DFT results

nickel at the (11-23)[1-100] symmetric tilt grain boundary in hcp ruthenium, A = 0.83 nm² per solute by r2SCAN (remark: this method missed its lab check) => segregation energy at the preferred site with respect to the substitutional position in bulk Ru (negative = exothermic) -0.38 eV